First-principles data

- amorphous SiO2 with a surface OH concentration of 4.1 × 10¹⁴ cm⁻², etch step (*O)3Si(OH) + HF(g) + NH3(g) → (*O)3SiF + H2O(g) + NH3(g) (HF replacing OH, with NH3 as the proton's relay), site with one Si atom initially bonded to four O atoms (1.60, 1.63, 1.64, 1.64 Å), 1.45 nm² surface cell: rev-vdW-DF2//r2SCAN+rVV10 (remark: r2SCAN+rVV10 missed its lab check on barriers; a higher saddle may lie on the way; one patch of a glass that a learned potential made; one site of one small amorphous model; the surface is metastable, as it has a lower form) activation barrier (from the adsorbed state) 0.99 eV, transition-state energy (relative to the separated reactants) -0.83 eV, reverse barrier (from an intermediate) 0.31 eV, overall barrier (largest rise from any state to a later one, desorption included) 1.59 eV
- amorphous InGaZnO4 of low density (4.75 g/cm³), In atom (bonded to 5 O at 2.08 to 2.27 Å), defect-free, quenched sample 3: HSE06 on r2SCAN geometries (remark: such values missed their lab check, which had only other elements; a learned potential made the glass) quadrupole coupling C_Q of ¹¹⁵In -51 MHz
- the reaction Ru(acac)* → Ru* + acac* on Ru(10-11), acac: acetylacetonate: harmonic transition-state theory on RPBE//rev-vdW-DF2 (remark: the barrier may be too low, as DFT didn't follow the whole path) log10 of the backward rate constant in s⁻¹ (300 °C, per site at unit coverages) 4.8
- clean monoclinic HfO2(001) surface, surface Hf atom (bonded to 4 O, and to 2 O of the adsorbate; 0.8 Å below the adsorbate-free surface's top heavy atom) beside reacted acetylacetone (enol) (split into C5H7O2 (on Hf) and H (on O)), coverage = 0.95/nm2: PBEsol ΔSCF on r2SCAN+rVV10 geometries (remark: its lab check passed, but had no case like this; the surface is metastable, as it has a lower form; other products may be lower; less sure for a transition metal in a compound) core-level Hf 4f7/2 binding-energy shift (relative to the substrate's own line) 0.01 eV